Calculated properties

| Compound | System | Functional | Remark | Armchair lattice parameter a_ac [angstrom] | Zigzag-direction cell parameter [angstrom] | Thickness between the outermost atomic planes [angstrom] | off-centre shift of the cations in the armchair direction [angstrom] | in-plane 2D polarization [pC/m] | Mean effective charge of a metal cation over its polar off-centre shift [e] |
|---|---|---|---|---|---|---|---|---|---|
| 2D GeSe (monolayer, SnS prototype) | armchair lattice constant changed by +2%, zigzag unchanged, internal coordinates relaxed from a polar input structure | DFT-r2SCAN | not checked against measurements | 4.848 | 3.753 | 2.61 | 0.696 | 519 | 4.2 |
| 2D GeS (monolayer, SnS prototype) | biaxial strain of +2%, optimized from a polar starting geometry | DFT-r2SCAN | not checked against measurements | 4.784 | 3.606 | 2.59 | 0.798 | 544 | 3.7 |